First-principles data

According to r²SCAN, TmCo2Ge2 (I4/mmm, #139) has a field gradient Vzz (Co) of -3.14 ×10²¹ V/m², a field gradient's asymmetry (Co) of 0.00, a quadrupole coupling size (Co) of 31.9 MHz, a highest NQR line (Co) of 6.84 MHz, a field gradient Vzz (Ge) of 6.34 ×10²¹ V/m² and a field gradient's asymmetry (Ge) of 0.00. At the r²SCAN level, Ni8Sn (I4/mmm) shows a magnetic moment of 0.47 μB per atom. At the r²SCAN level, Sr2Rh2Sn (Fdd2, #43) shows a field gradient Vzz (Sr) of -7.03 ×10²¹ V/m², a field gradient's asymmetry (Sr) of 0.74, a quadrupole coupling size (Sr) of 51.9 MHz, a highest NQR line (Sr) of 8.25 MHz, a field gradient Vzz (Rh) of -9.00 ×10²¹ V/m² and a field gradient's asymmetry (Rh) of 0.24. At the r2SCAN shifted to the HSE06 gap level, high-temperature lanthanum borate shows an onset of direct absorption at 1 per μm of 6.85 eV, a theoretical onset above band gap of 0.59 eV, an onset of direct absorption at 10 per μm of 7.25 eV, a direct absorption at 589 nm of 0.00 per μm and an efficiency of an ideal solar cell 0.5 μm thick by direct absorption of 0.0 %. At the r²SCAN level, LiSc2SnO (P4/mmm, #123) shows a colour CIELAB (L*) of 69, a colour CIELAB (a*) of 2, a colour CIELAB (b*) of -1 and a colour CIELAB (C*) of 2. According to r²SCAN, Ta4V2C3S3 (C2/c) has a states at the Fermi level per eV per atom of its element (Ta 5d) of 0.44, a states at the Fermi level per eV per atom of its element (V 3d) of 0.95, a states at the Fermi level per eV per atom of its element (C 2p) of 0.075 and a states at the Fermi level per eV per atom of its element (S 3p) of 0.11. According to r²SCAN, Ti5Co6Cu (Immm, #71) has a log moment slope with log volume of 2.46 and a hydrostatic bulk modulus of 165 GPa. At the HSE level, YZrO3 (C2, #5) shows a theoretical band gap of 1.20 eV. According to r2SCAN+rVV10, Y6Au2TeSe3 (C2/m, #12) has a mean Bader basin volume (Y) of 16.1 Å³, a mean Bader basin volume (Au) of 35.9 Å³, a mean Bader basin volume (Te) of 38.5 Å³ and a mean Bader basin volume (Se) of 32.0 Å³. According to r²SCAN, half-Heusler GdPtSb has a distance to the next valence band of its spin of 0.00 eV. At the r²SCAN level, Na2Sc2TcO6 (C2/m, #12) shows a Neel temperature of 5.3 K, a mean field temperature of 7.1 K, a Curie Weiss temperature of 2.8 K, a magnon bandwidth of 1.8 meV, a fastest magnon speed of 0.45 km/s and a slowest magnon speed of 0.28 km/s. According to r²SCAN, SrNbAsO6 (P312) has a bulk over shear modulus of 2.29, a longitudinal sound speed of 6.02 km/s, a transverse sound speed of 3.16 km/s, a mean sound speed of 3.53 km/s, a Debye temperature of 442 K and a minimum lattice thermal conductivity of 1.2 W/(m K).